Compound	Space group	Method	Cell volume per atom [Å3/atom]
CaYPd$_{6}$Au$_{4}$	Immm, No. 71	r²SCAN+SOC	19